Computed values

compound	space group	theory	result
Pd₄Te (palladium telluride)	P-42₁c	PET-MAD-S 1.6 (machine-learned potential)	shear modulus (Hill average) 28.74 GPa; Young's modulus (Hill average) 80.58 GPa; elastic constant C11 172.9 GPa; elastic constant C12 121.1 GPa; elastic constant C13 124.2 GPa; elastic constant C33 150.6 GPa
Hf₂SiP₃	P-4m2	MACE-MPA-0 (machine-learned potential)	shear modulus (Hill average) 84.38 GPa; Young's modulus (Hill average) 212.3 GPa; elastic constant C11 257.4 GPa; elastic constant C12 98.79 GPa; elastic constant C13 88.33 GPa; elastic constant C33 252.0 GPa
Ba4SiP	P4/mmm	MACE-MPA-0 (machine-learned potential)	shear modulus (Hill average) 10.97 GPa; Young's modulus (Hill average) 29.17 GPa; elastic constant C11 42.30 GPa; elastic constant C12 29.07 GPa; elastic constant C13 14.97 GPa; elastic constant C33 53.57 GPa
Ti-W compound Ti₅W₃	Cmmm	PET-MAD-S 1.6 (machine-learned potential)	shear modulus (Hill average) 33.16 GPa; Young's modulus (Hill average) 93.09 GPa; Poisson's ratio (Hill average) 0.404; longitudinal speed of sound in a polycrystal 4.512 km/s; transverse speed of sound in a polycrystal 1.813 km/s; elastic Debye temperature 241.2 K
ordered Ge₀.₂Si₀.₈C	Imm2	PET-OMat-S (machine-learned potential)	shear modulus (Hill average) 172.9 GPa; Young's modulus (Hill average) 401.5 GPa; Poisson's ratio (Hill average) 0.161; Vickers hardness (empirical estimate) 26.10 GPa; longitudinal speed of sound in a polycrystal 10.66 km/s; transverse speed of sound in a polycrystal 6.774 km/s
ordered Sr₀.₅Ca₀.₅W₀.₅Mo₀.₅O₄	I-4	PBEsol	shear modulus (Hill average) 33.61 GPa; Young's modulus (Hill average) 87.86 GPa; elastic constant C11 131.0 GPa; elastic constant C12 62.39 GPa; elastic constant C13 46.88 GPa
ordered Hg₀.₇₅Zn₀.₂₅S	R3m	SevenNet-0 (machine-learned potential)	shear modulus (Hill average) 13.77 GPa; Young's modulus (Hill average) 37.86 GPa; elastic constant C11 71.04 GPa; elastic constant C12 40.69 GPa; elastic constant C13 35.61 GPa; elastic constant C33 87.96 GPa
Ga₂Al₅P₇ (gallium aluminum phosphide)	R3m	PET-OMat-S+D3(BJ) (machine-learned potential)	shear modulus (Hill average) 48.28 GPa; Young's modulus (Hill average) 122.1 GPa; elastic constant C11 160.1 GPa; elastic constant C12 54.81 GPa; elastic constant C13 44.07 GPa; elastic constant C33 170.4 GPa